Compound  Space group  System  Functional  Remark  Result
Sn3Bi2  P-3m1  lattice fixed to that of Pb3Bi2  DFT (r2SCAN)  doubtful  near-Fermi-level density of states (DOS, window half-width ≈ 0.2 eV) 0.420 states/eV per atom
YScAl2O6  I-42m  -  DFT-PBE  -  average electron effective mass 1.10 mₑ